PET-MAD-S 1.6 (machine-learned potential) predicts that Ba2Ca2SiGeS8 in No. 6 has a formation enthalpy of -1.77 eV atom⁻¹.
MS2 predicts that Sc3RhGa2 in No. 123 (remark: doubtful: it includes the strain energy of another functional's geometry) has a formation enthalpy of -0.76 eV atom⁻¹.
GGA-PBEsol gives Pd3AgCu2 in No. 164 (remark: without LO-TO splitting) a highest optical phonon frequency at Γ of 251 cm-1.
PET-OMat-S (machine-learned potential) predicts that NbTi2C2N in No. 38 has a volume of 10.8 Å^3/atom.
GGA-PBEsol predicts that PtIn2 in Fm-3m has a B_0 of 110 GPa.
PET-OMAD-S (machine-learned potential) predicts that YSc2InN4 in Cmmm has a Voigt–Reuss–Hill shear modulus of 115.1 GPa, a VRH-averaged elastic modulus E of 286.0 GPa, a Poisson's ratio (Hill) of 0.243, a longitudinal sound velocity v_l (polycrystalline) of 7.582 km s⁻¹, a transverse wave speed c_T in a polycrystalline solid of 4.419 km s⁻¹ and a Debye temperature from elastic wave velocities of 631.9 K.
r2SCAN+rVV10 predicts that Ti2WCu in No. 123 has a formation enthalpy of -0.05 eV atom⁻¹.
OFR2 predicts that TaPd2 in Immm has a density of states N(E) averaged over approximately E_F ± 0.2 eV of 0.582 states/eV per atom and a mean Fermi speed of 5.275 10⁵ m/s.
WC predicts that Sc2AuZn in P4/mmm has a density of states N(E) averaged over approximately E_F ± 0.2 eV of 0.556 states/eV per atom and a mean Fermi speed of 3.578 10⁵ m/s.
GGA-PBEsol gives Mg2CdHgS2Se2 in No. 25 ((010) biaxial strain, ε = +1.5%) a volume of 25.8 Å^3/atom.
GGA-PBEsol predicts that ZrTiCo2Cu2In2 in No. 115 ((110) biaxial strain, ε = -0.8%) has a lowest Γ-point phonon frequency excluding acoustic modes (imaginary reported as negative) of 57.04 cm-1.
GGA-PBEsol gives Al2C in P-3m1 a density of states N(E) averaged over approximately E_F ± 0.2 eV of 0.321 states/eV per atom.
HSE predicts that Ag6Ga in No. 12 has a volume of 17.5 Å^3/atom.
r2SCAN+D3(BJ) predicts that W2VC2Si in No. 8 has a density of states N(E) averaged over approximately E_F ± 0.2 eV of 0.499 states/eV per atom.
WC gives silicon(IV) oxide (SiO2) in No. 4 a calculated VBM–CBM gap of 5.71 eV. As measured, SiO2 (phase not stated) has a band gap of 9.0 eV (300 K).
GGA-PBEsol predicts that SrRh2Sn2 in No. 139 has a volume of 22.1 Å^3/atom.